DFT-PBEsol run on LaRhGa (P-62m), (10-10) surface, 18.4 Å film finished: mean density of states in a window of roughly ±0.2 eV centred on EF = 0.781 states/eV per atom
PET-OMat-S (machine-learned potential) run on BaAs (P6̄2m) finished: elastic constant C44 = 18.30 GPa, highest phonon frequency at q = 0 for the cell used in the calculation = 225.6 1/cm, Poisson's ratio from the Hill-averaged bulk and shear moduli = 0.284, isotropic aggregate VP = 3.293 km s⁻¹, isotropic aggregate VS = 1.809 km s⁻¹, θD^el = 180.1 K
DFT-HSE06 run on HfZr₆N₇ (C2/m), Oᵢ (q = 0), 28-atom cell finished: mean density of states in a window of roughly ±0.4 eV centred on EF = 0.234 states/eV per atom
mBEEF run on NaZnAsO₄ (I4̄), (100) surface, 12.8 Å film (remark: doubtful: it includes the strain energy of another functional's geometry) finished: specific surface energy = 0.67 J m⁻²
DFT-PBEsol run on Cr₃Pt₃Au₂ (Cmmm) (remark: not the ground state; doubtful: the cell and its end members may not have kept one structure) finished: energy relative to the composition-weighted average of Cr₃Pt₅ and Cr₃Au₅ in their Cmmm forms = 123.2 meV/atom
DFT-HSE06 run on Ca₃Mg₇In₄ (P1̄), Ba_Ca (18-fold site), 1 in 6 finished: mean density of states in a window of roughly ±0.4 eV centred on EF = 0.391 states/eV per atom
rMS-RPBEl run on MgLaInSiO₆ (I4̄) finished: mean atomic volume = 10.8 Å³/atom
DFT-r2SCAN run on ordered Zr₀.₆₂₅Ti₀.₃₇₅Se (Cm) finished: mean density of states in a window of roughly ±0.4 eV centred on EF = 0.434 states/eV per atom
r2SCAN+rVV10 run on 2H-WTe₂ (P6₃/mmc), Al_W, 1 in 8 (remark: doubtful: the moment doesn't fit the electron count, so bands are partly filled on this k-mesh) finished: net spin magnetic moment per cell = 0.778 μ_B, largest local magnetic moment (spin contribution) = 0.163 μ_B
DFT-r2SCAN run on Mg₁₄SiSb (P6̄m2) finished: mean density of states in a window of roughly ±0.4 eV centred on EF = 0.336 states/eV per atom
DFT-HSE06 run on Ba₂AuSn₃ (Fmmm) finished: mean density of states in a window of roughly ±0.4 eV centred on EF = 0.266 states/eV per atom
MVS run on Ca3YZr2N6 (C2/m), (010) surface, 5.0 Å film finished: mean density of states in a window of roughly ±0.2 eV centred on EF = 0.604 states/eV per atom
r2SCAN+D3(BJ)-ATM run on ilmenite CdSnO₃, F_O, 1 in 24 (remark: doubtful: it includes the strain energy of another functional's geometry) finished: substitution energy = -0.19 eV
optB88-vdW run on hcp Ru, Cu_Ru, under +1.6% of biaxial strain in the (0001) plane, 4.17% Cu finished: mean density of states in a window of roughly ±0.4 eV centred on EF = 0.882 states/eV per atom
HISS run on MgSn4ZnO6 (Cm), sheet, 2 layers (remark: doubtful) finished: EA = 3.12 eV
DFT-r2SCAN run on Pd₆Ge₂S (P6̄2m) finished: mean density of states in a window of roughly ±0.2 eV centred on EF = 0.351 states/eV per atom